Nb at the Mo Σ3 (111) symmetric tilt GB with [1$\bar{1}$0] tilt axis (bcc) (one solute atom per 0.69 nm²) was studied in RPBE (remark: only its sign in r2SCAN was checked against measurements), where its Rice-Wang change in the work of separation per solute atom (negative if embrittling) (solute at its most stable site on either fracture surface) equals -0.02 eV.